Task: estimate the rev-vdW-DF2 result for the band of the bend of OH bonded to Si (mixed with the Si-O stretch of OH bonded to Si; 2 modes per cell) at the reacting site before the step O-SiMe3* + MgCp2 → O-Mg(C5H5)* + Si(C5H5)Me3 (earlier: SiMe3(NMe2) binds at O-H and loses NMe2 as HNMe2) on α-cristobalite SiO2(101) with 4.9 single silanols per nm² (1.6 nm² cell) (remark: such values missed their lab check in r2SCAN+rVV10).
Answer: harmonic band position averaged over modes with intensities as weights 879 cm^-1